Calculated properties

Within ωB97M-V/SMD//B3LYP-D4, the first transition state in the aqueous cleavage of the Si-O bond of Si(OSiH3)2(OH)-OSiH3 (a cluster model of SiO2) by two HF (3 further explicit waters, etchant at 1 mol/L, its parts already together, associative path; at this point: Si-F forms) is found to have a Si–O(leaving group) Wiberg bond index of 0.60, an intrinsic atomic orbital partial charge on the central silicon atom of 1.90 e, a q_IAO(leaving O) of -1.01 e and a Si-F Wiberg bond order (forming bond) of 0.26. Within r²SCAN molecular dynamics, a primary O recoil in hafnium dioxide (monoclinic baddeleyite structure, axes a < b < c, β = 99°, bonded to 3 Hf, 192-atom cell at 0 K, kicked about 3° off the line of one of its bonds, away from that neighbour, 33° from pointing at a bonded neighbour, 112° from the c axis, on a line that passes 1.0 Å from the O atom 2.3 Å ahead) is found to have a peak displacement of the struck atom (11.9 eV recoil) of 1.13 angstrom, a peak displacement of the struck atom (17.2 eV recoil) of 1.23 angstrom, a peak displacement of the struck atom (24.8 eV recoil) of 2.04 angstrom, a peak displacement of the struck atom (27.1 eV recoil) of 2.63 angstrom and a peak displacement of the struck atom (29.7 eV recoil) of 4.16 angstrom. Within r2SCAN meta-GGA, the asymmetric Σ3 [11̄0] tilt boundary joining the (445̄) and (2̄2̄7) planes of two body-centred cubic molybdenum grains is found to have a radius of the largest interstitial hole, to the nearest nucleus of 2.06 angstrom. A C atom (in C4H11O3Si; bonded to 3 H and C; one of 2 alike) of the adsorbed product of the step O-Si(OEt)3* + H2O → O-Si(OH)(OEt)2* + EtOH (earlier: Si(OEt)4 binds at O-H and loses OEt as EtOH) on OH-terminated amorphous SiO₂ (4.1 OH nm⁻²) (at a coverage of 0.69/nm²) was studied in r²SCAN+rVV10 (remark: one small patch, and a learned potential made the glass; the surface is metastable, as it has a lower form; the product may have lower forms), where its C-H bond distance equals 1.09 angstrom, its carbon–carbon bond length equals 1.51 angstrom and its vertical offset Δz from the highest non-H atom of the pre-adsorption surface equals 2.8 angstrom. Scandium on the lanthanum site in A-type lanthanum(III) oxide (most stable geometry for each charge state) was studied in r2SCAN meta-GGA (remark: one charge would lose its carrier to a band; not checked against measurements), where its charge-state transition level (+1/0) referenced to the VBM equals -0.04 eV, its dε(+1/0)/dP, referenced to the VBM equals -11 meV/GPa and its pressure coefficient of the energy separation from the (+1/0) level up to the CBM equals 12 meV/GPa. Gd-doped rutile TiO₂ with 2 Gd replacing Ti and 1 O vacancy per 12 formula units (lowest in energy of the configurations sampled, zero-stress P1 structure, undistorted rutile axes a ≤ b, monodomain at 0 K with strain held fixed) was studied in r²SCAN+rVV10 with PBEsol's Born charges and ε∞ (remark: this method missed its lab check; the rutile cell is partly reconstructed; the rutile cell can't hold a distortion that may lower it; the cell is polar, so this may be a frozen ferroelectric's response; undoped rutile TiO2 comes out much too soft), where its lowest principal static dielectric constant equals 19.0, its principal static dielectric constant ε2 (ε1 ≤ ε2 ≤ ε3) equals 45.4 and its static relative permittivity εr (maximum principal value) equals 74.0. the bond-breaking step N₂H₄* → NH₂NH* + H* on oxygen-precovered ruthenium (0001), 11.8 O nm⁻² (surface cell area 1.02 nm²) was studied in optB88-vdW//rev-vdW-DF2 (remark: the same calculation in rev-vdW-DF2 missed its lab check on clean surfaces' barriers), where its activation barrier relative to the adsorbed reactant equals 1.58 eV, its activation energy of the reverse reaction from the separately adsorbed products equals 1.35 eV and its difference in gas-referenced transition-state energy between the covered and clean surfaces (covered − clean) equals 0.87 eV. the gas-phase reaction Ru(C6H6)(cod) → Ru(cod) + C6H6 (cod: 1,5-cyclooctadiene) was studied in r²SCAN-D4//PBE0-D3(BJ) (remark: not checked against measurements), where its BDE at 298 K equals 241.7 kJ mol⁻¹.